DFT results

β-HfMo2O8 (C2/c); r2SCANh; E_f: -2.53 eV/atom
B4CrLu (Pbam, No. 55); r²SCAN; site magnetic moment (max.): 1.52 Bohr magnetons; μ_0M: 0.00 T; abs((N_↑ − N_↓)/(N_↑ + N_↓)) at E_F: 0.0 %; energy by which FM order is favored over the best competing order: -194 meV per magnetic atom